## BiSbTe3 (P2/m), Se on Te's site, an ordered alloy, on the 1e site with 2 Sb + 4 Bi neighbours at a mean 3.23 Å, with the pure elements as reservoirs
hybrid DFT (HSE06) results
remark: an unsure finite-size correction; not checked against measurements
formation energy ΔEf with the Fermi level at the center of the bandgap: -0.21 eV
preferred defect charge q with the electron chemical potential at mid-gap: 0.00 e
charge-state 0 formation energy (EF at the VB maximum): -0.21 eV

## Zn2SnO4 (P4122), Re on Zn's site, on the 4a site with 6 O neighbours at a mean 2.13 Å, with the pure elements as reservoirs
rev-vdW-DF2 with HSE06 band edges results
remark: not checked against measurements
formation energy ΔEf with the Fermi level at the center of the bandgap: 0.40 eV
preferred defect charge q with the electron chemical potential at mid-gap: 2 e

## LiNbO3-type TaLiO3, rhenium on the tantalum site (ReTa), each chemical potential set to the energy per atom of the pure element
r2SCAN with HSE06 band edges results
remark: not checked against measurements
formation energy ΔEf with the Fermi level at the center of the bandgap: 4.98 eV
preferred defect charge q with the electron chemical potential at mid-gap: 2 e

## MgZn3Se4 (P-43m), Ca on Zn's site, an ordered alloy, with the pure elements as reservoirs
rev-vdW-DF2 with HSE06 band edges results
remark: not converged with the cell's size; not checked against measurements
formation energy ΔEf with the Fermi level at the center of the bandgap: -1.62 eV
preferred defect charge q with the electron chemical potential at mid-gap: 0.00 e

## 3R-MoS2 (R3m), Gd on Mo's site, with the pure elements as reservoirs
hybrid DFT (HSE06) results
remark: a hybrid suits this metal reservoir poorly; the guest's 4f shell is frozen; not checked against measurements
formation energy ΔEf with the Fermi level at the center of the bandgap: 0.83 eV
preferred defect charge q with the electron chemical potential at mid-gap: -2 e
charge-state -1 formation energy (EF at the VB maximum): 1.51 eV
charge-state -2 formation energy (EF at the VB maximum): 2.13 eV
charge-state -3 formation energy (EF at the VB maximum): 3.25 eV

## cubic SrTiO3 (Pm-3m), Er on Sr's site, with the pure elements as reservoirs
hybrid DFT (HSE06) results
remark: the guest's 4f shell is frozen; not checked against measurements
formation energy ΔEf with the Fermi level at the center of the bandgap: -1.88 eV
preferred defect charge q with the electron chemical potential at mid-gap: 1 e
charge-state +1 formation energy (EF at the VB maximum): -3.55 eV

## Ge4SeS3 (P-1), K on Ge's site, an ordered alloy, on the 2i site with 3 S neighbours at a mean 2.44 Å, with the pure elements as reservoirs
hybrid DFT (HSE06) results
remark: not checked against measurements
formation energy ΔEf with the Fermi level at the center of the bandgap: -1.76 eV
preferred defect charge q with the electron chemical potential at mid-gap: -1 e
charge-state -1 formation energy (EF at the VB maximum): -0.94 eV

## cubic ordered Ga0.25Al0.75P (P-43m), manganese on the gallium site (MnGa), ordered alloy, chemical potentials referenced to the elemental phases
r2SCAN with HSE06 band edges results
remark: not checked against measurements
formation energy ΔEf with the Fermi level at the center of the bandgap: 0.69 eV
preferred defect charge q with the electron chemical potential at mid-gap: -1 e

## paraguanajuatite (Bi2Se3), barium on the bismuth site (BaBi), each chemical potential set to the energy per atom of the pure element
r2SCAN+rVV10 with HSE06 band edges results
remark: not checked against measurements
formation energy ΔEf with the Fermi level at the center of the bandgap: -3.03 eV
preferred defect charge q with the electron chemical potential at mid-gap: -1 e

## MgZnSe2 (P-4m2), Ge on Mg's site, an ordered alloy, with the pure elements as reservoirs
rev-vdW-DF2 with HSE06 band edges results
remark: not checked against measurements
formation energy ΔEf with the Fermi level at the center of the bandgap: 2.94 eV
preferred defect charge q with the electron chemical potential at mid-gap: 1 e

## 2H-MoTe2, calcium on the molybdenum site (CaMo), each chemical potential set to the energy per atom of the pure element
rev-vdW-DF2 with HSE06 band edges results
remark: not checked against measurements
formation energy ΔEf with the Fermi level at the center of the bandgap: 0.61 eV
preferred defect charge q with the electron chemical potential at mid-gap: -1 e

## cubic ordered In0.75Al0.25As (P-43m), iridium on the indium site (IrIn), ordered alloy, chemical potentials referenced to the elemental phases
hybrid DFT (HSE06) results
remark: a hybrid suits this metal reservoir poorly; not checked against measurements
formation energy ΔEf with the Fermi level at the center of the bandgap: 2.08 eV
preferred defect charge q with the electron chemical potential at mid-gap: 0.00 e
charge-state +2 formation energy (EF at the VB maximum): 1.45 eV
charge-state +1 formation energy (EF at the VB maximum): 1.60 eV
charge-state 0 formation energy (EF at the VB maximum): 2.08 eV
charge-state -1 formation energy (EF at the VB maximum): 3.04 eV